First-principles data

Compound; Symmetry; Theory; Fermi-level density of states [per eV per atom]
Y6Si2Te3Se; C2/m; r²SCAN+rVV10; 0.35
Y3P2Te; P-3m1, #164; r2SCAN; 0.22
LaCuP2; Fmm2; r2SCAN; 0.20
Pd5In2Sn; I4/mmm, #139; r2SCAN; 0.38
Fe2P-type Mn2P; P-62m; r2SCAN; 0.48
MgCo4Si6; I-42m, #121; r2SCAN; 0.18
Sc6In2N; Fm-3m, #225; r2SCAN; 0.82
Sr2PtAlO6; P-1, #2; r2SCAN; 0.49
LiCoGa5; P4/mmm; r2SCAN; 0.34
SrPd2In2; Pnma, #62; r2SCAN; 0.47
ZrV2Ga2; I4/mmm; r2SCAN; 0.48
LaCu3Au2; P6/mmm, #191; r2SCAN; 0.50
Sc3Co; Immm, #71; r2SCAN; 0.90
NaAmS2; R-3m, #166; r2SCAN; 0.57
PtCuAg; P3m1; r2SCAN; 0.35
DyAl2Si2; P-3m1, #164; r2SCAN; 0.30
La6BiAs2Se3; C2/m; r²SCAN+rVV10; 0.40
YScInAl; F-43m, #216; r2SCAN; 0.45
Ba3AsAt2; C2/m, #12; r²SCAN+rVV10; 0.48
ZrNbO4; I41md, #109; r2SCAN; 0.35
La2Au2Sb; P4/mbm; r²SCAN+rVV10; 0.44
Sr3RuN3; P63/m; r2SCAN; 0.18
niobium trisulphide-HP; -; r²SCAN+rVV10; 0.11
AgBiSn2Se4; P2/m, #10; r²SCAN+rVV10; 0.085
La2Pd17; R-3m, #166; r2SCAN; 1.16
WFeP8; P-31c; r2SCAN; 0.16
Sc5Rh6In; Cmmm, #65; r2SCAN; 0.23
Y7P3; P63mc; r²SCAN+rVV10; 0.68
MnPt2Cu6; C2/m, #12; r2SCAN; 0.32
NbMo; Pm-3m, #221; r2SCAN; 0.55
CaMgNi2In4; Amm2, #38; r2SCAN; 0.39
Ca4IrPd; C2/c; r2SCAN; 0.40